Simulation summary

Mg1 S3 Zn2 (Cmc2₁, No. 36), interstitial O by the study of a defect (r2SCAN, against HSE06's band edges) -> defect formation energy for a midgap Fermi level, minimized over the allowed atomic chemical potentials 2.04 eV, energy to form the interstitial from its elemental reservoir at a mid-gap Fermi level -0.56 eV
brookite TiO2 (Pbca), interstitial Zn by the study of a defect (r2SCAN, against HSE06's band edges, with one trapped carrier's self-interaction removed) -> defect formation energy for a midgap Fermi level, minimized over the allowed atomic chemical potentials -1.19 eV, energy to form the interstitial from its elemental reservoir at a mid-gap Fermi level -1.19 eV
calcite-type indium(III) borate, substitutional Be impurity at the B site by the study of a defect (r2SCAN, against HSE06's band edges, with one trapped carrier's self-interaction removed) -> defect formation energy for a midgap Fermi level, minimized over the allowed atomic chemical potentials 1.35 eV
olivine magnesium orthogermanate, substitutional Ag impurity at the Mg site by the study of a defect (r2SCAN, against HSE06's band edges) -> defect formation energy for a midgap Fermi level, minimized over the allowed atomic chemical potentials 1.91 eV
Cu4 Mo5 O17 (P1̄, No. 2), substitutional Zr impurity at the Mo site by the study of a defect (r2SCAN, against HSE06's band edges) -> defect formation energy for a midgap Fermi level, minimized over the allowed atomic chemical potentials 2.01 eV
Ga4 O8 Ti1 (C2/m, No. 12), interstitial N by the study of a defect (r2SCAN, against HSE06's band edges) -> defect formation energy for a midgap Fermi level, minimized over the allowed atomic chemical potentials 4.60 eV, energy to form the interstitial from its elemental reservoir at a mid-gap Fermi level 3.57 eV
Ga4 O8 Si1 (C2/m, No. 12), interstitial Zn by the study of a defect (r2SCAN, against HSE06's band edges, with one trapped carrier's self-interaction removed) -> defect formation energy for a midgap Fermi level, minimized over the allowed atomic chemical potentials -0.04 eV, energy to form the interstitial from its elemental reservoir at a mid-gap Fermi level -0.34 eV
Bi12SnO20 (I23), Al on Bi's site by the study of a defect (r2SCAN, against HSE06's band edges) -> defect formation energy for a midgap Fermi level, minimized over the allowed atomic chemical potentials 1.51 eV, ΔH_f of the defect at E_F = E_VBM + E_g/2 on its energetically preferred site, in its most favorable growth limit 1.51 eV
monoclinic bismuth scandium oxide, interstitial Cl by the study of a defect (r2SCAN, against HSE06's band edges) -> defect formation energy for a midgap Fermi level, minimized over the allowed atomic chemical potentials 3.06 eV, interstitial incorporation energy of chlorine from its elemental phase, with the Fermi level at the centre of the band gap 1.32 eV
In1 La3 O6 (Cmc2₁, No. 36), interstitial H by the study of a defect (r2SCAN, against HSE06's band edges) -> defect formation energy for a midgap Fermi level, minimized over the allowed atomic chemical potentials 0.15 eV
Cs1 Sc1 Se2 (R3̄m, No. 166), substitutional As impurity at the Se site by the study of a defect (r2SCAN+rVV10, against HSE06's band edges, with one trapped carrier's self-interaction removed) -> defect formation energy for a midgap Fermi level, minimized over the allowed atomic chemical potentials 0.99 eV
As4 Mg1 Si2 Zn1 (I4̄, No. 82), substitutional Fe impurity at the Si site by the study of a defect (r2SCAN, against HSE06's band edges) -> defect formation energy for a midgap Fermi level, minimized over the allowed atomic chemical potentials 1.09 eV
Al2AsP (P-4m2), interstitial Kr by the study of a defect (r2SCAN, against HSE06's band edges) -> defect formation energy for a midgap Fermi level, minimized over the allowed atomic chemical potentials 6.65 eV, energy to form the interstitial from its elemental reservoir at a mid-gap Fermi level 6.65 eV
silver metagermanate (P2₁2₁2₁, No. 19), substitutional Ga impurity at the Ge site by the study of a defect (r2SCAN, against HSE06's band edges, with one trapped carrier's self-interaction removed) -> defect formation energy for a midgap Fermi level, minimized over the allowed atomic chemical potentials 0.88 eV
Al2 C1 Te1 (I4̄2d, No. 122), interstitial Ni by the study of a defect (r2SCAN, against HSE06's band edges) -> defect formation energy for a midgap Fermi level, minimized over the allowed atomic chemical potentials 2.21 eV, energy to form the interstitial from its elemental reservoir at a mid-gap Fermi level 1.19 eV
Ga4 O8 Sn1 (C2/m, No. 12), interstitial C by the study of a defect (r2SCAN, against HSE06's band edges) -> defect formation energy for a midgap Fermi level, minimized over the allowed atomic chemical potentials 1.71 eV, energy to form the interstitial from its elemental reservoir at a mid-gap Fermi level 1.71 eV
Al2 O5 Sr2 (Ima2, No. 46), interstitial Ni by the study of a defect (r2SCAN, against HSE06's band edges) -> defect formation energy for a midgap Fermi level, minimized over the allowed atomic chemical potentials 2.83 eV, energy to form the interstitial from its elemental reservoir at a mid-gap Fermi level 2.83 eV
Bi2 O1 Sr4 (I4mm, No. 107), substitutional Sc impurity at the Sr site by the study of a defect (r2SCAN+rVV10, against HSE06's band edges, with one trapped carrier's self-interaction removed) -> defect formation energy for a midgap Fermi level, minimized over the allowed atomic chemical potentials 0.47 eV, ΔH_f of the defect at E_F = E_VBM + E_g/2 on its energetically preferred site, in its most favorable growth limit 0.47 eV
Bi1 Cs1 Hg1 Se3 (Cmcm, No. 63), interstitial H by the study of a defect (r2SCAN+rVV10, against HSE06's band edges) -> defect formation energy for a midgap Fermi level, minimized over the allowed atomic chemical potentials 1.05 eV
zinc orthosilicate phase II, substitutional Al impurity at the Si site by the study of a defect (r2SCAN, against HSE06's band edges, with one trapped carrier's self-interaction removed) -> defect formation energy for a midgap Fermi level, minimized over the allowed atomic chemical potentials 1.48 eV
Ge1 Sn3 Te4 (R3m, No. 160), interstitial Co by the study of a defect (r2SCAN+rVV10, against HSE06's band edges) -> defect formation energy for a midgap Fermi level, minimized over the allowed atomic chemical potentials 1.99 eV, energy to form the interstitial from its elemental reservoir at a mid-gap Fermi level 1.53 eV
B2 C18 F12 O4 (P2₁/c, No. 14), interstitial Ni by the study of a defect (r2SCAN+rVV10, against HSE06's band edges) -> defect formation energy for a midgap Fermi level, minimized over the allowed atomic chemical potentials 3.33 eV, energy to form the interstitial from its elemental reservoir at a mid-gap Fermi level 1.56 eV
Cd1 Ge1 In2 N4 (I4̄2m, No. 121), Cd antisite on the In site by the study of a defect (r2SCAN, against HSE06's band edges) -> defect formation energy for a midgap Fermi level, minimized over the allowed atomic chemical potentials 2.40 eV
Ag1 In1 Se3 Zn1 (Cm, No. 8), interstitial C by the study of a defect (r2SCAN+rVV10, against HSE06's band edges) -> defect formation energy for a midgap Fermi level, minimized over the allowed atomic chemical potentials 4.24 eV, energy to form the interstitial from its elemental reservoir at a mid-gap Fermi level 4.24 eV